Simulation summary

Q: What does r2SCAN with half a core hole give for the O atom (of those within 4 Å) whose 1s level changes most at an O vacancy (charge +2) in amorphous In-Ga-Zn oxide (In:Ga:Zn = 2:3:1) (remark: such values missed their lab check; a learned potential made the glass; some sites include a lasting rearrangement of the glass)?
A: The O K-edge absorption onset shift relative to the same atom without the defect, maximum over 36 sites is 0.94 eV, the O K-edge onset shift std. dev. (1σ, 36 sites) is 0.51 eV, the E_onset(defect) − E_onset(defect-free) for the O K edge of the same atom, averaged over the 8 sites bound to 2 In and 1 Ga is -0.28 eV, the O K-edge XANES onset-energy shift relative to the defect-free host at the same atom, averaged over the 5 sites coordinated by 2 In, 1 Ga and 1 Zn is 0.08 eV, the E_onset(defect) − E_onset(defect-free) for the O K edge of the same atom, averaged over the 7 sites bound to 1 In and 2 Ga is 0.15 eV and the O K-edge XANES onset-energy shift relative to the defect-free host at the same atom, averaged over the 4 sites coordinated by 1 In, 2 Ga and 1 Zn is 0.13 eV.

Task: estimate the r2SCAN with a full core hole result for an O atom (neighbours Zn at 2.05 Å (which has 4 O), In at 2.05 Å (5 O), Zn at 2.07 Å (4 O), In at 2.28 Å (5 O); 2.5 Å from the defect) at an O vacancy (charge +2; the missing O was bonded to 1 In and 3 Zn; nearest metals Zn at 2.0 Å, Zn at 2.0 Å, Zn at 2.3 Å, In at 2.7 Å and In at 3.3 Å) in amorphous InZnO_x (In/Zn = 2/1) (remark: such values missed their lab check; a learned potential made the glass).
Answer: O K-edge NEXAFS onset shift referenced to the same atom without the defect -0.43 eV and O K-edge absorption centroid shift relative to the same atom without the defect -0.02 eV

Task: estimate the r2SCAN with a full core hole result for an O atom (neighbours Ga at 1.91 Å (which has 5 O), Zn at 2.01 Å (5 O), Zn at 2.06 Å (4 O), Zn at 2.07 Å (4 O); 2.72 Å from the defect) at an O vacancy (charge 0; the missing O was bonded to 2 Ga and 1 Zn; nearest metals Ga at 1.5 Å, Ga at 1.6 Å, Zn at 2.3 Å, Zn at 3.3 Å and Ga at 3.6 Å) in amorphous Ga-Zn oxide (Ga:Zn = 1:1) (remark: such values missed their lab check; a learned potential made the glass).
Answer: O K-edge NEXAFS onset shift referenced to the same atom without the defect -0.49 eV and O K-edge absorption centroid shift relative to the same atom without the defect -0.09 eV

Q: What does r2SCAN with a full core hole give for an O atom (neighbours Zn at 1.93 Å (which has 4 O), Zn at 2.11 Å (4 O), In at 2.18 Å (5 O), In at 2.33 Å (5 O); 2.49 Å from the defect) at an O vacancy (charge +2; the missing O was bonded to 1 In and 3 Zn; nearest metals Zn at 2.2 Å, In at 2.3 Å, Zn at 2.5 Å, Zn at 2.5 Å and Zn at 3.4 Å) in amorphous mixed oxide of indium, gallium and zinc in the atomic proportions 3:1:2 (remark: such values missed their lab check; a learned potential made the glass)?
A: The O K-edge NEXAFS onset shift referenced to the same atom without the defect is 0.29 eV and the O K-edge absorption centroid shift relative to the same atom without the defect is 0.08 eV.